HLE17 gives double perovskite Sr2AlTaO6 (Fm-3m) a photon energy at which the absorption coefficient reaches 10 μm⁻¹ of 4.543 eV, a R at 589 nm of 12.53 %, a 589 nm refractive index of 2.096, an optical constant k at λ = 589 nm of 0.000, a 193 nm refractive index of 1.432 and an optical constant k at λ = 193 nm of 0.659.
HSE predicts that BaCaAl4Se4Te4 (C222, #21) has a photon energy at which the absorption coefficient reaches 10 μm⁻¹ of 3.740 eV, a R at 589 nm of 18.77 %, a 589 nm refractive index of 2.529, an optical constant k at λ = 589 nm of 0.000, a 193 nm refractive index of 2.182 and an optical constant k at λ = 193 nm of 2.167.